We ran ωB97X-D3(BJ) on gaseous BH3(NH3)⁺ (doublet, cation of: amminetrihydridoboron) and found that its largest H–B–N bond angle is 119 deg.